Calculated properties

Task: estimate the PET-OMat-S (machine-learned potential) result for Ti<sub>3</sub>Cu<sub>2</sub> in I4/mmm, #139.
Answer: formation energy -0.09 eV/atom